First-principles data

ordered In0.25Al0.75As [P-43m, no. 215], P_Al center, an ordered alloy by r²SCAN -> dNN(P–As) at q = -1 2.36 Å, off-center distance of the P dopant, charge state -1 1.20 Å, dNN(P–As) at q = -2 2.36 Å, off-center distance of the P dopant, charge state -2 1.06 Å